DFT results

Task: estimate the LAK result for MoZrN₂ (P6̄m2).
Answer: density of electronic states g(E) within roughly 0.2 eV on either side of the Fermi level 0.170 states/eV per atom and mean Fermi velocity ⟨vF⟩ 2.109 10⁵ m/s

Q: What does PBE+D3(BJ) give for GeSi₃C₃Sn (Pm) (-0.8% (010) biaxial strain)?
A: The density of electronic states g(E) within roughly 0.2 eV on either side of the Fermi level is 0.081 states/eV per atom.

Q: What does PW91 give for Ni₂PtMn₃Sb₃ (P3m1)?
A: The density of electronic states g(E) within roughly 0.2 eV on either side of the Fermi level is 0.249 states/eV per atom, the spin polarization near EF is 86.79 % and the highest spin magnetic moment among all atomic sites is 4.083 Bohr magnetons.

Task: estimate the PBEsol result for AuCuSn2 (P-3m1) (-3.6% uniaxial strain along [0001], other dimensions held).
Answer: density of electronic states g(E) within roughly 0.2 eV on either side of the Fermi level 0.305 states/eV per atom, mean Fermi velocity ⟨vF⟩ 11.64 10⁵ m/s and uniaxial stress σ (positive in tension) -7.811 GPa

Q: What does vdW-DF-cx give for SrRuO3 (I4/mcm) (+2.4% biaxial strain in the (001) plane, other dimensions held)?
A: The density of electronic states g(E) within roughly 0.2 eV on either side of the Fermi level is 0.618 states/eV per atom, the spin polarization near EF is -20.96 % and the highest spin magnetic moment among all atomic sites is 1.095 Bohr magnetons.
Experiment gives unstrained SrRuO3 (perovskite, Pnma) an ordered moment of 1.4 μB (for Ru, neutron diffraction).

Q: What does LAK give for AlTa₃ZrC₅ (R3m)?
A: The density of electronic states g(E) within roughly 0.2 eV on either side of the Fermi level is 0.199 states/eV per atom.

Q: What does PBE+D3(BJ) give for InSb₃Se₃Te₃ (Cm) (remark: doubtful)?
A: The density of electronic states g(E) within roughly 0.2 eV on either side of the Fermi level is 0.042 states/eV per atom.

Q: What does r2SCAN give for Sn2CGe (P-4m2) (at 2 GPa)?
A: The density of electronic states g(E) within roughly 0.2 eV on either side of the Fermi level is 0.089 states/eV per atom.

Task: estimate the LDA result for NbTaN₂ (P6̄m2).
Answer: density of electronic states g(E) within roughly 0.2 eV on either side of the Fermi level 0.087 states/eV per atom

Task: estimate the PBEsol result for Al (Fm3̄m).
Answer: density of electronic states g(E) within roughly 0.2 eV on either side of the Fermi level 0.384 states/eV per atom, mean Fermi velocity ⟨vF⟩ 14.91 10⁵ m/s, GH 35.55 GPa, Hill-averaged Young's modulus 93.33 GPa, elastic constant C11 122.9 GPa and elastic constant C12 63.16 GPa
In experiments on it, the shear modulus is 26 GPa (bulk), the Young's modulus is 70 GPa (bulk), the C11 is 108 GPa (fcc) and the C12 is 61.3 GPa (fcc).

Q: What does PBEsol give for NbZrHfN₃ (P3m1) (+3% strain applied along the [0001] axis)?
A: The density of electronic states g(E) within roughly 0.2 eV on either side of the Fermi level is 0.340 states/eV per atom and the uniaxial stress σ (positive in tension) is 9.972 GPa.

Task: estimate the r2SCAN+D4 result for GaTe (P6₃/mmc) (in the unit cell of GaSe).
Answer: density of electronic states g(E) within roughly 0.2 eV on either side of the Fermi level 0.028 states/eV per atom